First-principles data

PET-OMat-S+D3(BJ) (machine-learned potential) gives the (11-20) surface of Ga2AlSb3 (P3m1) (6.6 Å film) a surface energy σ of 0.71 J/m2.

DFT (PBE) predicts that a (010)-oriented surface of W<sub>2</sub>MoGe<sub>3</sub>Si<sub>3</sub> (Cm) (film thickness 9.3 Å) has a surface energy σ of 1.89 J/m2.

DFT (PBE) gives a (010)-oriented surface of Ge<sub>4</sub>S<sub>2</sub>SeTe (Cm) (film thickness 9.9 Å) (remark: doubtful: it includes the strain energy of another functional's geometry) a surface energy σ of 0.25 J/m2.

DFT (PBE) predicts that a (100)-oriented surface of yttrium nickel borocarbide (I4/mmm) (film thickness 7.1 Å) has a surface energy σ of 2.14 J/m2.

BLYP+D3(BJ) predicts that a (100)-oriented surface of Zn<sub>2</sub>CdO<sub>3</sub> (Cmc2<sub>1</sub>) (film thickness 5.1 Å) (remark: doubtful: it includes the strain energy of another functional's geometry) has a surface energy σ of 1.51 J/m2.

DFT (r2SCAN) predicts that a (100)-oriented surface of CuBiOTe (P4/nmm) (film thickness 4.1 Å) (remark: doubtful: it includes the strain energy of another functional's geometry) has a surface energy σ of 0.33 J/m2.

PBE+D3(BJ) gives a (11-20)-oriented surface of AgGaSeTe (P3m1) (film thickness 5.8 Å) (remark: doubtful: it includes the strain energy of another functional's geometry) a surface energy σ of 0.21 J/m2.

MACE-MPA-0 (machine-learned potential) predicts that a (001)-oriented surface of K<sub>2</sub>SnTe<sub>3</sub> (Cmce) (film thickness 13.3 Å) has a surface energy σ of 0.13 J/m2.

DFT (PBEsol) gives the (11-20) surface of TaNbC2 (P-6m2) (5.6 Å film) (remark: doubtful: it includes the strain energy of another functional's geometry) a surface energy σ of 2.30 J/m2.

DFT (PBE) gives a (100)-oriented surface of HfNF (Pmn2<sub>1</sub>) (film thickness 8.3 Å) a surface energy σ of 1.85 J/m2.

MACE-MPA-0 (machine-learned potential) predicts that a (001)-oriented surface of Hf<sub>2</sub>TaC<sub>3</sub> (I4/mmm) (film thickness 6.9 Å) has a surface energy σ of 2.08 J/m2.

DFT (PBE) gives a (11-20)-oriented surface of aluminum nitride (film thickness 6.3 Å) a surface energy σ of 2.20 J/m2.

PET-OMat-S (machine-learned potential) predicts that the (010) surface of TiMoSi2 (P21/m) (5.9 Å film) has a surface energy σ of 1.86 J/m2.

DFT (PBEsol) predicts that the (010) surface of Ti2CSi (Pmc21) (4.7 Å film) has a surface energy σ of 2.34 J/m2.

DFT (PBEsol) predicts that the (100) surface of HfZrS4 (I-4m2) (10.1 Å film) (remark: doubtful: it includes the strain energy of another functional's geometry) has a surface energy σ of 0.35 J/m2.

WC gives a (100)-oriented surface of ordered TiSi<sub>0.5</sub>Ge<sub>0.5</sub> (C2/m) (film thickness 6.5 Å) (remark: doubtful: it includes the strain energy of another functional's geometry) a surface energy σ of 1.18 J/m2.

DFT (r2SCAN) predicts that the (001) surface of scheelite-type PbWO4 (I41/a) (11.9 Å film) has a surface energy σ of 0.35 J/m2.

DFT (PBEsol) predicts that the (010) surface of CoWP (Pnma) (3.7 Å film) has a surface energy σ of 2.66 J/m2.

WC predicts that the (001) surface of rock-salt ScSb (Fm-3m) (11.8 Å film) (remark: doubtful: it includes the strain energy of another functional's geometry) has a surface energy σ of 0.66 J/m2.

DFT (PBEsol) gives the (010) surface of HfTa2ZrNbC5 (Imm2) (9.0 Å film) a surface energy σ of 1.69 J/m2.

DFT (PBE) predicts that a (010)-oriented surface of Al<sub>5</sub>InAs<sub>6</sub> (Cm) (film thickness 18.3 Å) (remark: doubtful: it includes the strain energy of another functional's geometry) has a surface energy σ of 0.70 J/m2.

revPBE predicts that a (110)-oriented surface of LiAg<sub>2</sub>Ga (Fm-3m) (film thickness 9.0 Å) (remark: doubtful: it includes the strain energy of another functional's geometry) has a surface energy σ of 0.62 J/m2.

PET-MAD-S 1.6 (machine-learned potential) predicts that a (001)-oriented surface of magnesium tantalate (P4<sub>2</sub>/mnm) (film thickness 18.4 Å) has a surface energy σ of 2.27 J/m2.

DFT (PBEsol) gives a (11-20)-oriented surface of aluminum monoxycarbide (P-6m2) (film thickness 6.9 Å) a surface energy σ of 1.32 J/m2.